Q: What does HSE06 on r2SCAN geometries give for a Ga atom (bonded to 4 O at 1.81 to 1.84 Å) in melt-quenched amorphous InGaZnO4 (quench rate 3 K/ps) (defect-free, quenched sample 7) (remark: such values missed their lab check; a learned potential made the glass)?
A: The ⁷¹Ga quadrupole coupling C_Q (eQV_zz/h) is -5.8 MHz.